Task: estimate the DFT (r2SCAN) result for ZrVSi (P4/nmm).
Answer: bulk modulus B0 153 GPa

Task: estimate the DFT (r2SCAN) result for Sc3GaO6 (R-3).
Answer: bulk modulus B0 190 GPa

Task: estimate the r²SCAN+rVV10 result for KZnAs (P63/mmc).
Answer: bulk modulus B0 38 GPa

Q: What does r²SCAN+rVV10 give for ErCoGa (Pnma)?
A: The bulk modulus B0 is 89 GPa.

Task: estimate the DFT (r2SCAN) result for ErFe3Ge2 (P6/mmm).
Answer: bulk modulus B0 126 GPa

Q: What does DFT (r2SCAN) give for IrZn16Sn15As24N8 (P1)?
A: The bulk modulus B0 is 76 GPa.

Q: What does DFT (r2SCAN) give for ThCr2Si2-type BaZn2P2?
A: The bulk modulus B0 is 61 GPa.

Task: estimate the DFT (PBEsol) result for Sc2AsSe (P63/mmc).
Answer: bulk modulus B0 91 GPa

Q: What does r²SCAN+U give for RhMo7(P2O7)8 (P-1)?
A: The bulk modulus B0 is 64 GPa.

Task: estimate the DFT (r2SCAN) result for Hf2ZrGe2 (P4/mbm).
Answer: bulk modulus B0 137 GPa

Task: estimate the DFT (r2SCAN) result for Cr5Te4Se4 (C2/m).
Answer: bulk modulus B0 52 GPa

Q: What does DFT (r2SCAN) give for MnGa (R-3m)?
A: The bulk modulus B0 is 82 GPa.